Calculated properties

Q: What does r²SCAN give for Rb$_2$In$_2$As$_2$O (space group C2/m, No. 12)?
A: The mean shortest distance from In to any other atom is 2.092 Å.

Task: estimate the r²SCAN result for the (100) surface of BaAg2Al2 (space group P4/nmm) (9.2 Å film).
Answer: theoretical bandgap energy 0.00 eV

Q: What does PBEsol give for a silver-for-bismuth substitution (site 2 of 2) in rhombohedral BaBiO$_3$ (1 in 6)?
A: The density of states N(E) averaged over approximately E$_F$ ± 0.4 eV is 0.175 states/eV per atom.

Task: estimate the HSE06+D3 result for Sb2SSeTe (space group P21/m).
Answer: volume per atom 29.2 Å³/atom

Q: What does r²SCAN give for RbAgHgSe2 (space group I-4m2)?
A: The volume per atom is 27.8 Å³/atom.

Q: What does r²SCAN give for an iodine-for-tellurium substitution (5-fold site) in Sc$_4$Te$_4$Se (space group C2/m, No. 12) (1 in 12)?
A: The density of states N(E) averaged over approximately E$_F$ ± 0.4 eV is 0.475 states/eV per atom.

Q: What does HSE06 give for Al substituting for Zn (site 4 of 7) in CdZn7S8 (space group Pm) (1 in 14)?
A: The theoretical HOMO-LUMO gap is 0.000 eV.

Task: estimate the r²SCAN result for an indium-for-calcium substitution (site 3 of 3) in CaSiO$_3$-walstromite (1 in 6).
Answer: cell spin magnetic moment 1 Bohr magnetons

Task: estimate the LDA result for MgYNi$_2$Si$_2$ (space group P$\bar{3}$m1, No. 164).
Answer: density of states N(E) averaged over approximately E$_F$ ± 0.2 eV 0.526 states/eV per atom

Task: estimate the optB88-vdW result for the TlPS$_3$(110) surface (space group Immm, No. 71) (15.4 Å film) (remark: doubtful: it includes the strain energy of another functional's geometry).
Answer: surface energy σ 0.20 J/m^2

Q: What does HSE06 give for Mn$_2$FePtNiPd$_7$ (space group Cm, No. 8)?
A: The theoretical bandgap energy is 0.00 eV.

Task: estimate the r²SCAN+SOC result for the (110) surface of Y2ZnIn (space group Fm-3m) (5.1 Å film).
Answer: theoretical bandgap energy 0.00 eV

Task: estimate the LDA result for Hf substituting for Nb (4-fold site) in Ba2Nb5O9 (space group P4/mmm) (10% Hf).
Answer: density of states N(E) averaged over approximately E$_F$ ± 0.4 eV 0.252 states/eV per atom

Task: estimate the mBEEF result for a neutral V vacancy (next to 8 V) in V3Mo (space group Fm-3m) (32-atom cell).
Answer: density of states N(E) averaged over approximately E$_F$ ± 0.4 eV 1.319 states/eV per atom

Task: estimate the HSE06 result for the CsTl$_2$NbTe$_4$(001) surface (space group I$\bar{4}$2m, No. 121) (13.5 Å film).
Answer: conduction band minimum below the vacuum level 3.39 eV

Q: What does HSE06 give for ZrAg4 (space group C2/m)?
A: The theoretical bandgap energy is 0.00 eV.